First-principles data

PtSnSb2 (platinum tin antimonide) (#2) was studied in r²SCAN+rVV10, where its bulk modulus equals 95 GPa.
Within r²SCAN, Mg4HfN4 (magnesium hafnium nitride) (#215) is found to have a bulk modulus of 140 GPa.
Cu3Si2 (R-3m) was studied in r²SCAN, where its bulk modulus equals 141 GPa.
Ni6CaNaK4O12 (#1) was studied in r²SCAN+U, where its bulk modulus equals 62 GPa.
Within r²SCAN+rVV10, Zr2Co2SnTe (zirconium cobalt tin telluride) (#122) is found to have a bulk modulus of 145 GPa.
thortveitite-type Sc2Ge2O7 (C2/m) was studied in r²SCAN, where its bulk modulus equals 155 GPa.
YIn11N12 (yttrium indium nitride) (#36) was studied in r²SCAN+rVV10, where its bulk modulus equals 141 GPa.
AuInAl intermetallic (#166) was studied in r²SCAN, where its bulk modulus equals 95 GPa.
Within r²SCAN, Sr2La2CdZnTl2 (P-4m2) is found to have a bulk modulus of 41 GPa.
GaAlB2O6 (#148) was studied in r²SCAN, where its bulk modulus equals 221 GPa.
Th2Ir3Al (R-3m) was studied in r²SCAN, where its bulk modulus equals 179 GPa.
LaPd intermetallic (#221) was studied in r²SCAN, where its bulk modulus equals 74 GPa.
Nb2TaTeIBr3Cl3 (#8) was studied in r²SCAN+rVV10, where its bulk modulus equals 26 GPa.
YPSe4 (#2) was studied in r²SCAN+rVV10, where its bulk modulus equals 21 GPa.
Within r²SCAN+rVV10, Mg4HgZn3Te8 (magnesium mercury zinc telluride) (#81) is found to have a bulk modulus of 44 GPa.
Within r²SCAN, Re2W2Ca2KRbO16 (#3) is found to have a bulk modulus of 47 GPa.